formula; case; functional; remark; effective coordination number in cation layer 1 (counted from the surface, mean of both faces)
unsupported (001) nanosheet of 10 cation layers taken from the Pbcn polymorph of GeO2 (isostructural with α-PbO2); Miller indices referred to a 4.3 × 5.3 × 4.8 Å cell, clean surface; r²SCAN+rVV10; not checked against measurements; 4.8